DFT results

LiInO2 (space group P41212) by GGA-PBEsol => electron effective mass m* 0.33 m_e